crystal & space group & system & method & hole conductivity effective mass (directional harmonic mean) [m0] \\
\hline
ordered Mg$_{0.5}$Cd$_{0.5}$At$_2$ & #82 & 1 + 1 superlattice & MN15-L & 0.680 \\